Computed values

CCSD(T)//ωB97X-D3(BJ) predicts that dissociative electron capture by ZnF to give Zn + F⁻ in the gas phase (remark: not checked against measurements) has a thermodynamic threshold energy at 0 K of -0.40 eV. r2SCAN predicts that B at the Σ3 (111)[1-10] symmetric tilt grain boundary in fcc Rh (one solute atom per 0.75 nm²) (remark: only its sign was checked against measurements; the host has moments that may be an artifact) has a Rice-Wang strengthening energy per solute atom (positive = strengthening, negative = embrittling), solute in its most stable site on either fracture surface of -0.33 eV and a change in work of separation per unit area (solute at its most stable site on either fracture surface) of -0.07 J/m2. rev-vdW-DF2 gives the dissociation of adsorbed CH₂C(NH₂)NH₂ into adsorbed CH₂C(NH)NH₂ and H on the Ni/Si-terminated NiSi(111) surface (remark: the surface itself rearranges) a length of the breaking N-H bond in the transition state of 1.47 Å, an imaginary frequency of the transition state (magnitude, rigid slab) of 1180 1/cm, a net Bader charge on the adsorbate in the activated complex of -1.63 e and a zero-point energy correction to the forward activation energy of -0.20 eV. r2SCAN+rVV10 gives the reaction C4H10O3P* + H2 → BuPO3H2 + H* at a full inhibitor layer of butylphosphonic acid (bound by BuPO3H2 + OH* → PC4H10O3* + H2O; 4.7 per nm²) on amorphous Ta2O5 with 4.7 OH per nm² (1.27 nm² cell) (remark: one patch of a glass that a learned potential made; the reference surface relaxed to a lower form; the slab has a lower form) a zero-point energy of the transition state less that of the separated reactants of 0.13 eV. r2SCAN predicts that interstitial H paired with Sc incorporated on the Ga sublattice in wurtzite GaN in P6₃mc, hexagonal (charge -1, Cs symmetry, local vibrational mode: the 4th highest of 4, mostly of atoms other than the defect's H, in a phonon gap) has a fraction of the mode's kinetic energy on a Sc atom 1.85 Å from the defect's H atom of 0.34, a normalized kinetic energy distribution (KED) weight of the Ga atom contributing most to the mode out of 3 nearby of 0.10, a modal KE fraction (nearby Ga, 2nd highest value of 3) of 0.08, a mode kinetic energy fraction on the 3rd-largest contributor of 3 nearby Ga atoms of 0.08, a fraction of the mode's kinetic energy on a Ga atom 1.84 Å from the defect's H atom of 0.08 and a fraction of the mode's kinetic energy on a Ga atom 1.86 Å from the defect's H atom of 0.04. r2SCAN+rVV10 predicts that HF-treated MoO₃(010) (alpha phase, bare before treatment, 7.0 molecules adsorbed per nm²) (surface unit cell of 1.29 nm²) (remark: a rebuilt layer, which a real surface needn't reach; the slab may be too thin) has a vacuum potential energy step change from the unmodified surface, relative to the deep-slab potential of -0.51 eV. transition-state theory on r2SCAN+rVV10 gives the reaction Mo(cht)(CO)3 → C10H7MoO3* + H* (by C-H scission; Mo(cht)(CO)3 = tricarbonyl(cycloheptatriene)molybdenum) on clean (111) surface of copper (0.88 nm² supercell, gas pressure 10 Pa) (remark: this method missed its lab check on sticking probabilities; crowded by its periodic images) a decadic logarithm of the reverse reaction rate constant, k in s⁻¹, at 250 °C of 6.4 and a log10 γ (γ = reaction probability per collision) at 250 °C of 0.0. r2SCAN+rVV10 gives one calcium atom on an unsupported, defect-free monolayer of 1H-MoS₂ (initial adsorption site, periodic layer of 81 atoms per supercell) (remark: the spin state depends on the k-mesh) a HOMO energy relative to the vacuum level on the atom's side of -3.74 eV and an ε_LUMO relative to E_vac on the atom's side of -3.67 eV. LDA on r2SCAN geometries predicts that shear displacement of 1/3[11-2-3] across the (01-11) slip plane in ZrB₂ in P6/mmm, hexagonal (interlayer distance across the slip plane: 1.45 Å) (remark: not checked against measurements) has an unstable stacking fault energy γ_usf with relaxation only normal to the slip plane of 4625 mJ/m². ωB97M-V//ωB97X-D3(BJ) gives gaseous HOCO (name: hydroxyformyl radical) a weight of O-centered 2p orbitals in the vertical-ionization hole orbital of 36 %, a weight of C-centered 2p orbitals in the vertical-ionization hole orbital of 29 %, a weight of C-centered 2s orbitals in the vertical-ionization hole orbital of 21 %, a weight of H-centered 1s orbitals in the vertical-ionization hole orbital of 7 %, a proportion of the orbital vacated on vertical ionisation lying outside the occupied shells of the free atoms of 4 % and an rms radius of the orbital vacated by ionization without geometry relaxation of 1.3 Å. r2SCAN gives an O atom (bonded to 2 In and 1 Zn; 2.78 Å from the defect) at an O vacancy holding one H (charge +1; as H on metal; the missing O was bonded to 1 In, 1 Ga and 2 Zn; nearest metals Ga at 1.9 Å, In at 2.2 Å, Zn at 2.3 Å, Zn at 2.5 Å and Zn at 3.6 Å) in amorphous InGaZnO4 (cooled at 270 K/ps) (remark: such values missed their lab check; a learned potential made the glass; includes a lasting rearrangement of the glass) a ¹⁷O quadrupole coupling constant (C_Q) of 5.41 MHz and a quadrupole asymmetry parameter η of 0.19. r2SCAN gives monoclinic ZrO₂ (P21/c) alloyed with Sn at 18.8% of the metal sites (zero pressure, one Zr₂₆Sn₆O₆₄ SQS) (remark: not checked against measurements) a one third of the trace of the optical dielectric tensor of 4.75. r2SCAN gives Sn on Hf's site in monoclinic HfO2 in P21/c (in its lowest form at each charge) (remark: not checked against measurements) a transition level ε(0/-2) measured from the VBM of 3.82 eV, a dε(0/-2)/dP, referenced to the VBM of 49 meV/GPa and a pressure derivative of the (0/-2) level depth below the conduction-band minimum of -44 meV/GPa. ωB97M-V//ωB97X-D3(BJ) predicts that gaseous TiMeCl (name: chloro(methyl)titanium) (remark: a ground state's spin is unsure) has a Ti 4s character of the excess-electron orbital in the relaxed anion of 51 %, a Ti 3d character of the excess-electron orbital in the relaxed anion of 40 %, a contribution from outside the free atoms' occupied shells to the extra electron's orbital in the optimised anion of 7 % and an RMS radius of the excess-electron orbital in the relaxed anion of 2.2 Å. r2SCAN+rVV10 predicts that a single Rh adatom on Mo(110), with half a layer of O in threefold hollows (2×1) (remark: the adatom is metastable, as it's lower once it enters or rearranges the surface) has a nearest-neighbour distance to Mo at the preferred adsorption site of 2.36 Å, a h_ad at the global-minimum site (zero at the clean surface's outermost atom) of 0.67 Å, a Bader charge in the ground-state adsorption site of -0.34 e and an absolute value of the Hirshfeld-projected spin moment on the adatom, most stable site of 0.00 μ_B. r2SCAN+rVV10 gives Zr on W's site beside a vacancy of S in free-standing monolayer 2H-WS2 a preferred charge state when the Fermi level lies at the middle of the band gap of -1 e.